DFT results

formula  symmetry  case  theory  remark  result
Si  -  Te–C defect pair (Te_Si–C_Si)  HSE06  -  charge-state transition level (+/0) referenced to the VBM 0.52 eV; charge-state transition level (+/0) under the CBM 0.62 eV
Sr2BiV3O11  P-1  substitutional Li impurity at the Sr site (Li_Sr), 2i site, fractional coordinates 0.16, 0.61, 0.86, growth regime where this defect forms most readily  r2SCAN with HSE06 band edges  further charges may be stable  energy of formation for net charge +1 with the electron chemical potential at the VBM 0.78 eV; energy of formation for net charge -1 with the electron chemical potential at the VBM 2.67 eV
ZrS2  P63mc  S self-interstitial (S_i)  r2SCAN+rVV10 with HSE06 band edges  -  0–0 transition energy for hole capture starting from charge state +1 1.06 eV; reorganisation energy λ for hole capture by a centre of charge +1 0.84 eV; mean phonon energy Eph for capture of a hole by the +1 charge state 21 meV; lower bound to the Huang-Rhys S factor for hole capture at a centre in charge state +1 40.9; classical barrier ΔEb for non-radiative hole capture in the +1 charge state 0.01 eV
HfS2  P21/m  (100) face, outermost layer 2 S, subsurface Hf, from the bulk band edges  HSE06  -  valence band maximum below the vacuum level 6.5 eV